DFT results

V2WTi in Fm-3m, at 3 GPa / DFT-r2SCAN / volume per atom 14.5 Å3/atom